Task: estimate the DFT-r2SCAN result for AuCuGeLa₂SnZn₄ in Amm2, orthorhombic.
Answer: mean separation ⟨d⟩ between tin and its 5 closest neighbors 2.752 Å